Computed values

r²SCAN gives an O atom (bonded to 1 In and 2 Zn; 3.86 Å from the defect) at an O vacancy with one H 2.3 Å away (charge +1; as H on metal; the missing O was bonded to 1 In, 1 Ga and 1 Zn; the metals nearest to the vacant site are In at 2.1 Å, Zn at 2.4 Å, Ga at 3.3 Å, In at 3.5 Å and Zn at 3.7 Å) in a-InGaZnO$_4$ (low density, 5.24 g/cc) (remark: such values missed their lab check; a learned potential made the glass; includes a lasting rearrangement of the glass) an oxygen-17 quadrupolar coupling C_Q of 2.57 MHz and a quadrupolar asymmetry of 0.59.